First-principles data

When the substitutional Co-Mn pair (both on Cu sites) in Cu (space group Fm-3m) (108-site supercell, 4.38 Å apart on lattice sites 4.37 Å apart, 2 shared host neighbours, parallel moments) is calculated with r²SCAN (remark: this method missed its lab check on indium's pairs in Cu and Ag; a lower filling of the d orbitals may be missing), the binding energy (positive for attraction) is 0.014 eV.
We ran RPBE on rescaled r2SCAN geometries on the B-O interstitial pair in Mo (space group Im-3m) (supercell of 108 sites, pair distance 2.92 Å, 1 shared host neighbour, B with 6 and O with 5 neighbouring Mo) (remark: not checked against measurements; the interaction reaches far, so further shells and periodic images may matter) and found that its binding energy (positive for attraction) is 0.477 eV.
We ran r²SCAN on the substitutional Al-S pair (both on Ru sites) in Ru (space group P63/mmc) (separated by 3.63 Å, their lattice sites by 3.79 Å, 2 host atoms adjacent to both, 96-site supercell) (remark: this method missed its lab check on indium's pairs in Cu and Ag; the interaction reaches far, so further shells and periodic images may matter) and found that its binding energy (positive for attraction) is 0.026 eV.
We ran PBEsol on rescaled r2SCAN geometries on the substitutional-interstitial Cu-C pair (Cu on the Ru site) in RuAl (space group Pm-3m) (CsCl structure, 108-atom host supercell) (remark: not checked against measurements) and found that its E_b of the most stable configuration found (E_b > 0 for attraction) is -0.070 eV.